{"formula": "MoCa₂SrN₄", "sg": "Pmn2₁", "case": "2 GPa", "xc": "HSE06 hybrid DFT", "distance from Sr to its farthest first-shell neighbor [Å]": 2.857, "(V − V0)/V0 [%]": -2.585}
{"formula": "GaIn₂Se₂S", "sg": "P3m1", "case": "0.5 GPa", "xc": "r²SCAN+D3(BJ)", "volume per atom [Å^3/atom]": 26.3}